DFT results

- freestanding ZrO2 membrane with (011) faces and 8 cation layers, derived from the centrosymmetric Pbcn polymorph, indexed with a = 5.0 Å, b = 5.6 Å, c = 5.2 Å, coverage of 2 H2O per 38 Å² on each surface: r²SCAN+rVV10 (remark: not checked against measurements; the Pbcn crystal isn't quite a minimum; it may have no barrier to the lower form; only metastable) mean nearest-neighbor cation–anion distance in cation layer 1 from the surface (two-face average) 2.108 Å, mean nearest-neighbor cation–anion distance in cation layer 2 from the surface (two-face average) 2.129 Å, mean nearest-neighbor cation–anion distance in cation layer 3 from the surface (two-face average) 2.093 Å, mean nearest-neighbor cation–anion distance in cation layer 4 from the surface (two-face average) 2.099 Å
- a free-standing (100) film of 6 cation layers cut from antipolar orthorhombic (Pbca) HfO2, indexed on a 10.0 × 5.2 × 5.0 Å cell, with 2 NH3 taken up on each face per 26 Å² cell: r²SCAN+rVV10 (remark: not checked against measurements) mean nearest-neighbor cation–anion distance in cation layer 1 from the surface (two-face average) 2.146 Å, mean nearest-neighbor cation–anion distance in cation layer 2 from the surface (two-face average) 2.131 Å, mean nearest-neighbor cation–anion distance in cation layer 3 from the surface (two-face average) 2.133 Å